## ordered LuRuGe0.5Si0.5 in Pmn2_1
PBE results
density of states within about 0.4 eV of the Fermi level: 0.662 states/eV per atom

## Ti3V3Al2C4 in P3m1
PBE results
density of states within about 0.4 eV of the Fermi level: 0.392 states/eV per atom

## CuZnW2O8 in P2
LDA results
remark: doubtful
density of states within about 0.4 eV of the Fermi level: 0.325 states/eV per atom

## Nb2TiVO8 in Cm, -2.4% biaxial strain in the (001) plane, other dimensions held
PBEsol results
density of states within about 0.4 eV of the Fermi level: 0.368 states/eV per atom
spin polarisation near the Fermi level: 64.61 %
largest spin moment on one atom: 1.161 μB
energy relative to the unstrained cell: 19.30 meV/atom
mean in-plane stress, positive in tension: -10.93 GPa

## As in Imma, at 2 GPa
PBE+rVV10L results
density of states within about 0.4 eV of the Fermi level: 0.145 states/eV per atom

## Lu2CoAl8 in P4/mmm
r2SCAN results
density of states within about 0.4 eV of the Fermi level: 0.295 states/eV per atom

## ordered Sn0.125Si0.375Ge0.5 in Cm
PBE results
density of states within about 0.4 eV of the Fermi level: 0.074 states/eV per atom
energy relative to the Cm order with 33% unlike pairs: 8.736 meV/atom

## Fe7Ge4 in P-6m2, +1% biaxial strain in the (11-20) plane
r2SCAN results
density of states within about 0.4 eV of the Fermi level: 0.581 states/eV per atom
spin polarisation near the Fermi level: -42.38 %
largest spin moment on one atom: 2.814 μB

## ZrSi5C4Ge2 in Pmm2
AM05 results
remark: doubtful: the average over energy may be far from the value at the Fermi level itself, and can even change the other way
density of states within about 0.4 eV of the Fermi level: 0.205 states/eV per atom

## Pt5Se4 in P21/c, -1.5% biaxial strain in the (001) plane
PBEsol results
density of states within about 0.4 eV of the Fermi level: 0.316 states/eV per atom
energy relative to the unstrained cell: 6.498 meV/atom
mean in-plane stress, positive in tension: -3.808 GPa

## ZrTi3Si8 in Amm2, +1.6% uniaxial strain along [010]
LAK results
density of states within about 0.4 eV of the Fermi level: 0.267 states/eV per atom

## Ag2Li4BiSb in P4/nmm, +1% uniaxial strain along [100], other dimensions held
PBEsol results
density of states within about 0.4 eV of the Fermi level: 0.178 states/eV per atom
energy relative to the unstrained cell: 0.407 meV/atom
uniaxial stress, positive in tension: 0.926 GPa

## V2O5 in Pmm2, on the lattice of Ta2O5
PBEsol results
density of states within about 0.4 eV of the Fermi level: 0.228 states/eV per atom

## MoV3O8 in Cm, at 12 GPa
r2SCAN results
density of states within about 0.4 eV of the Fermi level: 0.359 states/eV per atom

## ScB5P6 in Amm2, on the lattice of AlB5P6
r2SCAN+D3(BJ)+SOC results
density of states within about 0.4 eV of the Fermi level: 0.139 states/eV per atom

## TiMo2ReS8 in P3m1, +3% biaxial strain in the (0001) plane
LDA results
remark: doubtful
density of states within about 0.4 eV of the Fermi level: 0.303 states/eV per atom

## AlB5As6 in Amm2, at 1 GPa
GFN1-xTB (tight binding) results
density of states within about 0.4 eV of the Fermi level: 0.109 states/eV per atom

## Hf2WMo3N6 in P3m1
TPSS results
density of states within about 0.4 eV of the Fermi level: 0.398 states/eV per atom

## CoZn2O3 in Cmc21, no spin
PBEsol results
density of states within about 0.4 eV of the Fermi level: 0.491 states/eV per atom

## ordered W0.6Mo0.4Si2 in C2/m, +0.5% uniaxial strain along [001]
PBEsol results
density of states within about 0.4 eV of the Fermi level: 0.124 states/eV per atom
energy relative to the unstrained cell: 0.397 meV/atom
uniaxial stress, positive in tension: 2.081 GPa

## ordered Ni2Ge0.75Si0.25 in Pmm2, +1.5% uniaxial strain along [010], other dimensions held
PBEsol results
density of states within about 0.4 eV of the Fermi level: 0.558 states/eV per atom
energy relative to the unstrained cell: 2.442 meV/atom
uniaxial stress, positive in tension: 4.543 GPa

## Hf2VN3 in P2_1/m, no spin
PBEsol results
density of states within about 0.4 eV of the Fermi level: 0.455 states/eV per atom
energy relative to the ferromagnetic start: -26.47 meV per V atom

## Fe3Ni3Se8 in C2/m, -4.5% biaxial strain in the (001) plane, other dimensions held
LDA results
density of states within about 0.4 eV of the Fermi level: 0.751 states/eV per atom
spin polarisation near the Fermi level: -2.32 %
largest spin moment on one atom: 0.237 μB
mean in-plane stress, positive in tension: -16.33 GPa

## ordered Ta0.25Nb0.75O2 in Cmmm, +0.5% uniaxial strain along [001]
PBEsol results
density of states within about 0.4 eV of the Fermi level: 0.467 states/eV per atom
energy relative to the unstrained cell: 0.227 meV/atom
uniaxial stress, positive in tension: 1.151 GPa